DFT results

B on O's site in MgO (space group Fm-3m) was studied in r²SCAN, where its boron displacement from the lattice site in the +5 charge state equals 1.78 Å.